Calculations on the (110) surface of MgTiAuAg [F-43m] (4.6 Å film) with DFT-PBEsol yield an electronic density of states near the Fermi level (within about 0.2 eV) of 0.972 states/eV per atom.
With optPBE-vdW, we obtain for the (001) surface of Hf2CoNi6 [C2/m] (11.9 Å film) an electronic density of states near the Fermi level (within about 0.2 eV) of 1.108 states/eV per atom, a spin polarisation in the vicinity of the Fermi level of -23.36 % and a maximum spin magnetic moment on a single atom of 0.740 μ_B.
With DFT-HSE06, we obtain for Co<sub>4</sub>SrGe<sub>6</sub> (001) [I-42m, No. 121] (12.8-Å-thick slab) an electronic density of states near the Fermi level (within about 0.2 eV) of 0.337 states/eV per atom.
With DFT-HSE06, we obtain for Ca<sub>3</sub>Sr<sub>2</sub>Ba<sub>4</sub> (001) [C2/m, No. 12] (9.9-Å-thick slab) an electronic density of states near the Fermi level (within about 0.2 eV) of 1.129 states/eV per atom.
Calculations on Cu<sub>3</sub>Ni<sub>2</sub>Pt (0001) [R-3m, No. 166] (6.3-Å-thick slab) with DFT-r2SCAN yield an electronic density of states near the Fermi level (within about 0.2 eV) of 0.573 states/eV per atom and a maximum spin magnetic moment on a single atom of 0.859 μ_B.
Calculations on Ni<sub>3</sub>Pd (010) [C2/m, No. 12] (3.9-Å-thick slab) with DFT-PBEsol yield an electronic density of states near the Fermi level (within about 0.2 eV) of 1.776 states/eV per atom, a spin polarisation in the vicinity of the Fermi level of -78.82 % and a maximum spin magnetic moment on a single atom of 0.871 μ_B.
Calculations on a thin (110)-oriented layer of AlRhFeHf (thickness of about 9 Å, with substitution of the outermost Al by In) with DFT-PBEsol yield an electronic density of states near the Fermi level (within about 0.2 eV) of 0.763 states/eV per atom, a spin polarisation in the vicinity of the Fermi level of -49.79 % and a maximum spin magnetic moment on a single atom of 1.457 μ_B.
With r2SCAN+rVV10, we obtain for PdRh<sub>8</sub> (100) [I4/mmm, No. 139] (8.0-Å-thick slab) an electronic density of states near the Fermi level (within about 0.2 eV) of 1.609 states/eV per atom.
With HSE12, we obtain for the (11-20) surface of LiReO3 [R3c] (10.1 Å film) an electronic density of states near the Fermi level (within about 0.2 eV) of 0.200 states/eV per atom.
Calculations on CoMoVTi [F-43m, No. 216] with DFT-PBEsol yield an electronic density of states near the Fermi level (within about 0.2 eV) of 0.666 states/eV per atom, a G<sub>VRH</sub> of 100.3 GPa, a VRH-averaged elastic modulus E of 260.6 GPa, an elastic stiffness constant C<sub>11</sub> of 399.7 GPa, an elastic stiffness constant C<sub>12</sub> of 124.8 GPa and an elastic stiffness constant C<sub>44</sub> of 81.03 GPa.
Calculations on Pd<sub>5</sub>Ir (11-20) [P-6m2, No. 187] (5.5-Å-thick slab) with DFT-PBEsol yield an electronic density of states near the Fermi level (within about 0.2 eV) of 2.015 states/eV per atom.
Calculations on the (100) surface of Pt5Ni4 [C2/m] (8.0 Å film) with DFT-HSE06 yield an electronic density of states near the Fermi level (within about 0.2 eV) of 0.340 states/eV per atom, a spin polarisation in the vicinity of the Fermi level of -25.25 % and a maximum spin magnetic moment on a single atom of 1.407 μ_B.
With DFT-HSE06, we obtain for La2Sc2Sb2P [I4/mmm] an electronic density of states near the Fermi level (within about 0.2 eV) of 0.645 states/eV per atom.
With DFT-HSE06, we obtain for AlPtLi<sub>2</sub> (110) [F-43m, No. 216] (8.5-Å-thick slab) an electronic density of states near the Fermi level (within about 0.2 eV) of 0.304 states/eV per atom.
Calculations on AuPtLaSi<sub>2</sub> [P4/nmm, No. 129] with r2SCAN+SOC yield an electronic density of states near the Fermi level (within about 0.2 eV) of 0.306 states/eV per atom.
Calculations on the (10-10) surface of GdPdSb [P63mc] (3.9 Å film) with DFT-PBEsol yield an electronic density of states near the Fermi level (within about 0.2 eV) of 1.061 states/eV per atom, a spin polarisation in the vicinity of the Fermi level of -56.13 % and a maximum spin magnetic moment on a single atom of 6.970 μ_B.
Calculations on Mo<sub>4</sub>NbTi [Cmmm, No. 65] with DFT-HSE06 yield an electronic density of states near the Fermi level (within about 0.2 eV) of 0.472 states/eV per atom.
Calculations on AlYMg [P6<sub>3</sub>/mmc, No. 194] with DFT-HSE06 yield an electronic density of states near the Fermi level (within about 0.2 eV) of 0.252 states/eV per atom.
With DFT-HSE06, we obtain for Sc3Hf2N4 [C2/m] an electronic density of states near the Fermi level (within about 0.2 eV) of 0.238 states/eV per atom.
Calculations on the (100) surface of Ca2Sc2Sb2P [I4/mmm] (9.7 Å film) with SG4 yield an electronic density of states near the Fermi level (within about 0.2 eV) of 0.718 states/eV per atom.
With vdW-DF3-opt1, we obtain for orthorhombic iridium monosilicide (010) (6.5-Å-thick slab) an electronic density of states near the Fermi level (within about 0.2 eV) of 0.457 states/eV per atom.
Calculations on a thin (0001)-oriented layer of Ag<sub>3</sub>Au<sub>2</sub> (approximately 12 Å thick, {111} in cubic notation) with DFT-PBEsol yield an electronic density of states near the Fermi level (within about 0.2 eV) of 0.281 states/eV per atom.
With DFT-HSE06, we obtain for AuAg2SiSe4 [I-42m] an electronic density of states near the Fermi level (within about 0.2 eV) of 0.570 states/eV per atom.
With r2SCAN+SOC, we obtain for InHf<sub>2</sub>B<sub>2</sub> (110) [Cmmm, No. 65] (6.1-Å-thick slab) an electronic density of states near the Fermi level (within about 0.2 eV) of 0.458 states/eV per atom.
With DFT-PBEsol, we obtain for TiPdZn2 [F-43m] an electronic density of states near the Fermi level (within about 0.2 eV) of 0.492 states/eV per atom, a mean Fermi velocity ⟨v<sub>F</sub>⟩ of 3.109 10⁵ m/s, a G<sub>VRH</sub> of 36.49 GPa, a VRH-averaged elastic modulus E of 101.1 GPa, an elastic stiffness constant C<sub>11</sub> of 156.9 GPa and an elastic stiffness constant C<sub>12</sub> of 141.0 GPa.
With rev-vdW-DF2, we obtain for RhIr (110) [Pmmn, No. 59] (11.0-Å-thick slab) an electronic density of states near the Fermi level (within about 0.2 eV) of 1.290 states/eV per atom.
With optPBE-vdW, we obtain for a thin (001)-oriented layer of AlPd<sub>8</sub> (thickness of about 8 Å, with substitution of the outermost Al by Ga) an electronic density of states near the Fermi level (within about 0.2 eV) of 1.208 states/eV per atom.
With BEEF-vdW, we obtain for rock-salt scandium monoselenide (110) [Fm-3m, No. 225] (9.5-Å-thick slab) an electronic density of states near the Fermi level (within about 0.2 eV) of 0.838 states/eV per atom.
Calculations on the (001) surface of RhPtPd4 [C2/m] (12.6 Å film) with DFT-HSE06 yield an electronic density of states near the Fermi level (within about 0.2 eV) of 1.193 states/eV per atom.
With DFT-HSE06, we obtain for BiPd<sub>4</sub>As<sub>3</sub> (010) [Imm2, No. 44] (12.0-Å-thick slab) an electronic density of states near the Fermi level (within about 0.2 eV) of 0.413 states/eV per atom.
Calculations on In6Ga2Bi [C2/m] with OFR2 (remark: doubtful) yield an electronic density of states near the Fermi level (within about 0.2 eV) of 0.434 states/eV per atom.
Calculations on In<sub>4</sub>RhSc<sub>5</sub> (110) [P4/mmm, No. 123] (8.9-Å-thick slab) with DFT-r2SCAN (remark: doubtful) yield an electronic density of states near the Fermi level (within about 0.2 eV) of 0.738 states/eV per atom and a spin polarisation in the vicinity of the Fermi level of 5.33 %.